Computed values

| compound | symmetry | case | theory | remark | result |
|---|---|---|---|---|---|
| Ba2SrSnTe4 | #38 | - | DFT (PBEsol) | - | calculated energy band gap 1.05 eV |
| Hf2SnGeO8 | Pmmm | neutral Ge-on-Sn antisite, 48-atom cell | HSE06 hybrid DFT | - | calculated largest energy gap near the Fermi level 3.331 eV; calculated E_gap (HOMO-LUMO) 3.331 eV |
| MgZr3N | #221 | neutral N monovacancy, 35-atom supercell, elemental reference states | HSE06 hybrid DFT | doubtful: it includes the strain energy of another functional's geometry | formation energy E_f 4.54 eV |
| (001)-oriented CaRu4Sn6 surface | #121 | film 4.9 angstroms in thickness | DFT-LDA | doubtful: it includes the strain energy of another functional's geometry | surface energy 1.65 J/m² |
| V8Mo4Cr | #12 | - | optPBE-vdW | - | calculated energy band gap 0.00 eV |
| (100)-oriented IrCuZnGa surface | #119 | film 9.5 angstroms in thickness | HSE12 | - | vacuum work function 4.46 eV |
| PdNF | P-1 | S substituting for F, 1 in 12 | HSE06 hybrid DFT | doubtful: it includes the strain energy of another functional's geometry | energy of substitution 1.92 eV |
| MnCu2Al Heusler alloy | Fm-3m | Si substituting for Al, 25% Si | r²SCAN+rVV10 | doubtful | spin polarisation in the vicinity of the Fermi level -4.57 % |
| Ba2TiNbO6 | #225 | substitutional Cd impurity at the Ti site, on 1 of 4 sublattice sites | DFT (PBEsol) | - | cell length a 8.129 angstrom; ⟨dNN⟩ (dopant site, 6-fold coordination) 2.176 angstrom; relative change in volume per atom 3.135 % |
| (10-10)-oriented MnNi3Zn2 surface | #164 | film 10.4 angstroms in thickness | HSE06 hybrid DFT | - | calculated energy band gap 0.00 eV |
| Co2Fe | I4/mcm | - | DFT (PBEsol) | - | ΔHf 0.29 eV/atom |
| TlMnAlF6 | P312 | O substituting for F, 1 in 18 | PBEsol+DMFT | - | maximum PM-phase persistent d-shell moment 4.918 μB; max. instantaneous d moment 4.926 μB |